wz-ZnO, film orientation (0001), +3% biaxial strain, lowest unconstrained path located for switching 48 formula units by DFT-LDA (remark: not checked against measurements) => switching barrier Eb 52.6 meV per formula unit
polar orthorhombic (Pca21) Hf0.5Zr0.5O2 with Ti on 18.8% of the cation sites, stress-free, one quasi-random Hf13Zr13Ti6O64 cell, uniform polarization reversal with oxygen crossing the cation planes, through Pbcm by DFT (PBEsol) (remark: not checked against measurements) => switching barrier Eb 105.3 meV per formula unit, energy offset of the reversed-polarization state from the starting state, without dopant migration -1.5 meV per formula unit, c-axis spontaneous polarization, half the polarization change on switching 70.2 μC cm⁻²
polar orthorhombic (Pca21) HfO2 with B on 12.5% of the cation sites and compensating vacancies on 3.12% of the O sites, zero external stress, single Hf28B4O62 SQS cell, concerted ferroelectric switching by O migration across the cation layers via Pbcm by r2SCAN meta-GGA (remark: not checked against measurements) => switching barrier Eb 240.2 meV per formula unit, energy offset of the reversed-polarization state from the starting state, without dopant migration -9.7 meV per formula unit, c-axis spontaneous polarization, half the polarization change on switching 80.2 μC cm⁻²
polar orthorhombic (Pca2_1) Hf0.5Zr0.5O2, Y on 6.25% of cation sites, Ti on 3.12% of cation sites, compensating O vacancies on 1.56% of O sites, unstressed, one Zr15Hf14Y2TiO63 SQS, +P to −P along the lowest unconstrained path located, 32 f.u. switched by DFT-LDA (remark: not checked against measurements) => switching barrier Eb 20.9 meV per formula unit
w-AlN:In with In at 33.3% of cation sites, (0001)-oriented film at 0% epitaxial strain, biaxial, one Al32In16N48 special quasirandom structure, uniform switching through the hexagonal layered (h-BN-type) phase by r2SCAN meta-GGA (remark: not checked against measurements) => switching barrier Eb 519.7 meV per formula unit, energy offset of the reversed-polarization state from the starting state, without dopant migration -0.2 meV per formula unit, c-axis spontaneous polarization, half the polarization change on switching 125.3 μC cm⁻²
polar orthorhombic (Pca21) HfO2 with Mg on 3.12% of the cation sites and compensating vacancies on 1.56% of the O sites, biaxially strained (0%) (001) film, single Hf31MgO63 SQS, coherent polarization reversal through the tetragonal structure by DFT-LDA (remark: not checked against measurements; the tetragonal structure is distorted) => switching barrier Eb 67.0 meV per formula unit, energy offset of the reversed-polarization state from the starting state, without dopant migration 8.9 meV per formula unit, c-axis spontaneous polarization, half the polarization change on switching 52.8 μC cm⁻²
polar orthorhombic (Pca21) ZrO2 with Mg on 3.12% of the cation sites and compensating vacancies on 1.56% of the O sites, (111) film, εxx = εyy = +1%, single SQS cell (Zr31MgO63), lowest unconstrained switching pathway found, 32 f.u. switched by DFT-LDA (remark: not checked against measurements; its saddle is one of uniform reversal) => switching barrier Eb 19.4 meV per formula unit
polar orthorhombic (Pca21) Hf0.5Zr0.5O2 with La on 6.25% of the cation sites and compensating vacancies on 1.56% of the O sites, (001) epitaxial film, biaxial strain of +2%, alloy modelled by one Hf15Zr15La2O63 SQS, spatially uniform switching by oxygen transit through the metal planes, via Pbcm by DFT-LDA (remark: not checked against measurements) => switching barrier Eb 135.8 meV per formula unit, energy offset of the reversed-polarization state from the starting state, without dopant migration 5.9 meV per formula unit, c-axis spontaneous polarization, half the polarization change on switching 66.9 μC cm⁻²
polar orthorhombic (Pca21) Hf0.5Zr0.5O2 with Al on 6.25% of the cation sites and compensating vacancies on 1.56% of the O sites, (001) epitaxial film, biaxial strain of -1%, alloy modelled by one Hf15Zr15Al2O63 SQS, spatially uniform switching by oxygen transit through the metal planes, via Pbcm by r2SCAN meta-GGA (remark: not checked against measurements) => switching barrier Eb 148.0 meV per formula unit, energy offset of the reversed-polarization state from the starting state, without dopant migration 13.1 meV per formula unit, c-axis spontaneous polarization, half the polarization change on switching 72.6 μC cm⁻²
w-ZnO:Ca with Ca at 8.33% of cation sites, unstressed, one Zn44Ca4O48 SQS, +P to −P along the lowest unconstrained path located, 48 f.u. switched by r²SCAN+rVV10 (remark: not checked against measurements) => switching barrier Eb 56.8 meV per formula unit
polar orthorhombic (Pca2_1) Hf0.5Zr0.5O2, Y on 3.12% of cation sites, Gd on 3.12% of cation sites, compensating O vacancies on 1.56% of O sites, zero external stress, single Hf15Zr15YGdO63 SQS cell, concerted ferroelectric switching by O migration across the cation layers via Pbcm by DFT-LDA (remark: not checked against measurements) => switching barrier Eb 143.8 meV per formula unit, energy offset of the reversed-polarization state from the starting state, without dopant migration 2.9 meV per formula unit, c-axis spontaneous polarization, half the polarization change on switching 66.2 μC cm⁻²
La- and Mo-codoped o-HfO2 (Pca2₁), La at 12.5% and Mo at 6.25% of the cation sublattice, zero external stress, single Hf26La4Mo2O64 SQS cell, concerted ferroelectric switching by O migration across the cation layers via Pbcm by DFT (PBEsol) (remark: not checked against measurements) => switching barrier Eb 160.5 meV per formula unit, energy offset of the reversed-polarization state from the starting state, without dopant migration 1.6 meV per formula unit, c-axis spontaneous polarization, half the polarization change on switching 74.5 μC cm⁻²
w-Al0.75Sc0.25N:Ga with Ga at 8.33% of cation sites, (0001) film, εxx = εyy = +3%, single SQS cell (Al32Sc12Ga4N48), lowest unconstrained switching pathway found, 48 f.u. switched by DFT-LDA (remark: not checked against measurements) => switching barrier Eb 51.5 meV per formula unit
Sc- and Ta-codoped o-ZrO2 (Pca2₁), Sc at 6.25% and Ta at 6.25% of the cation sublattice, unstressed, one Zr28Sc2Ta2O64 SQS, +P to −P along the lowest unconstrained path located, 32 f.u. switched by r²SCAN+rVV10 (remark: not checked against measurements) => switching barrier Eb 41.6 meV per formula unit
polar orthorhombic (Pca21) Hf0.5Zr0.5O2 with Ga on 6.25% of the cation sites and compensating vacancies on 1.56% of the O sites, biaxially strained (+1%) (111) film, single Hf15Zr15Ga2O63 SQS, coherent polarization reversal through the tetragonal structure by DFT-LDA (remark: not checked against measurements; the tetragonal structure is distorted) => switching barrier Eb 43.2 meV per formula unit, energy offset of the reversed-polarization state from the starting state, without dopant migration 36.5 meV per formula unit, c-axis spontaneous polarization, half the polarization change on switching 46.3 μC cm⁻²
Al- and Ta-codoped o-HfO2 (Pca2₁), Al at 12.5% and Ta at 12.5% of the cation sublattice, zero stress, single Hf24Al4Ta4O64 SQS cell, homogeneous polarization switching with polar and spacer layers interchanged by DFT (PBEsol) (remark: not checked against measurements) => switching barrier Eb 19.7 meV per formula unit, energy offset of the reversed-polarization state from the starting state, without dopant migration 7.8 meV per formula unit, c-axis spontaneous polarization, half the polarization change on switching 38.2 μC cm⁻²
wurtzite AlN doped with Sc (50% of all cation sites), with the dopants filling adjacent c-planes in sequence, lowest unconstrained ferroelectric switching pathway identified for 48 f.u., Al24Sc24N48 supercell, zero external stress by DFT-LDA (remark: not checked against measurements; the path passes a structure below both polar states; its saddle is one of uniform reversal) => switching barrier Eb 15.6 meV per formula unit
wurtzite Al0.75Sc0.25N with Ga on 25% of the cation sites, stress-free, one quasi-random Al24Sc12Ga12N48 cell, lowest unconstrained path found for polarization reversal in 48 formula units by r2SCAN meta-GGA (remark: not checked against measurements) => switching barrier Eb 80.6 meV per formula unit
w-GaN:Sc with Sc at 41.7% of cation sites, (0001) film, εxx = εyy = -1%, single SQS cell (Ga28Sc20N48), lowest unconstrained switching pathway found, 48 f.u. switched by HSE06 on r²SCAN+rVV10 geometries (remark: not checked against measurements) => switching barrier Eb 74.3 meV per formula unit
w-Al0.75Sc0.25N:Lu with Lu at 4.17% of cation sites, zero pressure, single Al34Sc12Lu2N48 SQS realization, uniform (no nucleation or domain walls) switching through the layered hexagonal structure by r2SCAN meta-GGA (remark: not checked against measurements) => switching barrier Eb 130.7 meV per formula unit, energy offset of the reversed-polarization state from the starting state, without dopant migration 6.4 meV per formula unit, c-axis spontaneous polarization, half the polarization change on switching 114.4 μC cm⁻²
polar orthorhombic (Pca21) Hf0.5Zr0.5O2 with Cr on 6.25% of the cation sites and compensating vacancies on 1.56% of the O sites, stress-free, one quasi-random Hf15Zr15Cr2O63 cell, uniform polarization reversal with oxygen crossing the cation planes, through Pbcm by DFT (PBEsol) (remark: not checked against measurements) => switching barrier Eb 185.4 meV per formula unit, energy offset of the reversed-polarization state from the starting state, without dopant migration 27.6 meV per formula unit, c-axis spontaneous polarization, half the polarization change on switching 73.7 μC cm⁻²
polar orthorhombic (Pca21) ZrO2 with Al on 3.12% of the cation sites, Gd on 3.12% of the cation sites and compensating vacancies on 1.56% of the O sites, stress-free, one quasi-random Zr30AlGdO63 cell, lowest unconstrained path found for polarization reversal in 32 formula units by r²SCAN+rVV10 (remark: not checked against measurements) => switching barrier Eb 13.5 meV per formula unit
w-Al0.67Sc0.33N:B with B at 16.7% of cation sites, unstressed, one Al24Sc16B8N48 SQS, +P to −P along the lowest unconstrained path located, 48 f.u. switched by DFT-LDA (remark: not checked against measurements) => switching barrier Eb 48.2 meV per formula unit
wurtzite AlN:Zr with 12.5% cation-site substitution and 4.17% of cation sites vacant for charge compensation, unstressed, one Al40Zr6N48 SQS, +P to −P along the lowest unconstrained path located, 48 f.u. switched by r2SCAN meta-GGA (remark: not checked against measurements) => switching barrier Eb 64.6 meV per formula unit